| crystal | system | functional | remark | result |
|---|---|---|---|---|
| amorphous SiO2 with 4.1 OH per nm² | reaction O-H* + Ru(tmm)(CO)3 → O-Ru(CO)3(tmm·H)* (Ru(tmm)(CO)3 = tricarbonyl(trimethylenemethane)ruthenium) at a full inhibitor layer of phenol (bound by phenol + OH* → C6H5O* + H2O; 4.1 per nm²), less one molecule per cell,, 1.45 nm² cell, gas at 10 Pa | transition-state theory on HSE06-D3(BJ)//r2SCAN+rVV10 | not checked against measurements; from a constrained structure, not a true saddle; one patch of a glass that a learned potential made; the product can fall back, so it assumes a further step that takes 1 s; the slab has a lower form; with estimated vibrations | log10 of the net rate per site in s⁻¹ at 150 °C, for this reaction in the absence of competing ones -32.5; log10 of the net rate per site in s⁻¹ at 250 °C, for this reaction in the absence of competing ones -29.0; log10 of the net rate per site in s⁻¹ at 350 °C, for this reaction in the absence of competing ones -26.7 |
| bare TiN(100) surface | bis(ethylcyclopentadienyl)ruthenium adsorbed on a full inhibitor layer of phenylphosphonic acid (bound by PhPO3H2 → PC6H6O3* + ½ H2; 4.5 per nm²), 1.78 nm² cell, gas at 10 Pa | transition-state theory on rev-vdW-DF2//r2SCAN+rVV10 | not checked against measurements; its electronic state is in doubt; with estimated vibrations | common logarithm of the fraction of sites occupied by the intact molecule at equilibrium at 250 °C, disregarding reactions -8.7 |
| bare W(110) | HfCl4 adsorbed on a full inhibitor layer of aniline (bound by aniline → C6H6N* + ½ H2; 2.7 per nm²), 1.48 nm² cell | transition-state theory on optB88-vdW//r2SCAN+rVV10 | not checked against measurements; with estimated vibrations | Arrhenius activation energy of molecular desorption at 250 °C 0.68 eV; log10 of the molecular desorption rate constant in s⁻¹ at 150 °C 10.2; log10 of the molecular desorption rate constant in s⁻¹ at 250 °C 11.7; log10 of the molecular desorption rate constant in s⁻¹ at 350 °C 12.8 |
| pristine Ru(0001) | reaction Ru(tmm)(CO)3 → Ru(tmm)(CO)2* + CO* (Ru(tmm)(CO)3 = tricarbonyl(trimethylenemethane)ruthenium) at a full inhibitor layer of phenol (bound by phenol → C6H5O* + ½ H2; 2.5 per nm²), 1.57 nm² cell | r2SCAN+rVV10 | not checked against measurements; the inhibitors move aside, over an unknown barrier; the top may be a constrained point on the way into the layer | transition-state energy relative to the separated reactants 0.83 eV; inhibitor-induced shift in transition-state energy (inhibited minus uninhibited surface, each at its best site) 4.76 eV |
| OH-terminated amorphous HfO2 (6.7 OH nm⁻²) | reaction [C6H6N]* + ZrCl4 → Cl* + [C6H6N]ZrCl3 at a full inhibitor layer of aniline (bound by aniline + OH* → C6H6N* + H2O; 4.2 per nm²), less one molecule per cell,, 1.19 nm² cell | ωB97M-V//r2SCAN+rVV10 | not checked against measurements; from a constrained structure, not a true saddle; one patch of a glass that a learned potential made; the constraint may raise the top; the products lie above the transition state | transition-state energy relative to the separated reactants -0.57 eV |
| pristine Cu(111) | RuO4 adsorbed on a full inhibitor layer of octylphosphonic acid (bound by OctPO3H2 → PC8H18O3* + ½ H2; 5.4 per nm²), 1.48 nm² cell, gas at 10 Pa | transition-state theory on r2SCAN+rVV10 | not checked against measurements; with estimated vibrations | common logarithm of the fraction of sites occupied by the intact molecule at equilibrium at 250 °C, disregarding reactions -7.5 |